With r2SCAN on HSE06 geometries, we obtain for In on Hf's site next to Nb on Hf's site in monoclinic HfO2 (space group P21/c) (charge -1, spin 1/2, about C1 symmetry, nucleus: Hf with 7 O at 2.05 to 2.25 Å, 3.3 Å from the atom with the most spin) (remark: hardly checked against measurements for such a metal; the isotropic part lacks core polarization) an isotropic ¹⁷⁷Hf hyperfine coupling a of 9.21 MHz and an axial ¹⁷⁷Hf hyperfine coupling b (A∥ = a + 2b) of 0.21 MHz.